Simulation summary

## TlGaSiO₄ (P6₃)
DFT-r2SCAN results
average QTAIM atomic volume of Tl: 28.8 Å³
average QTAIM atomic volume of Ga: 8.6 Å³
average QTAIM atomic volume of Si: 2.8 Å³
average QTAIM atomic volume of O: 16.5 Å³

## Sm₂OS₂ (P2₁/c)
DFT-r2SCAN results
average QTAIM atomic volume of Sm: 16.9 Å³
average QTAIM atomic volume of O: 13.2 Å³
average QTAIM atomic volume of S: 28.1 Å³

## ScHfNi₂ (Fm-3m)
DFT-r2SCAN results
average QTAIM atomic volume of Sc: 10.4 Å³
average QTAIM atomic volume of Hf: 14.8 Å³
average QTAIM atomic volume of Ni: 18.8 Å³

## Sr₃Cu₂O₇ (I4/mmm)
DFT-r2SCAN results
average QTAIM atomic volume of Sr: 15.6 Å³
average QTAIM atomic volume of Cu: 6.9 Å³
average QTAIM atomic volume of O: 12.3 Å³

## Fe₄P₃ (C2/m)
DFT-r2SCAN results
average QTAIM atomic volume of Fe: 9.7 Å³
average QTAIM atomic volume of P: 14.3 Å³

## InGa₄ (Fmmm)
DFT-r2SCAN results
average QTAIM atomic volume of In: 22.9 Å³
average QTAIM atomic volume of Ga: 18.8 Å³

## Mg2InNbN4 (Pmn21)
DFT-r2SCAN results
average QTAIM atomic volume of Mg: 5.3 Å³
average QTAIM atomic volume of In: 15.2 Å³
average QTAIM atomic volume of Nb: 11.7 Å³
average QTAIM atomic volume of N: 18.0 Å³

## VCr₂Ru₅ (Fmm2)
DFT-r2SCAN results
average QTAIM atomic volume of V: 9.4 Å³
average QTAIM atomic volume of Cr: 10.0 Å³
average QTAIM atomic volume of Ru: 15.4 Å³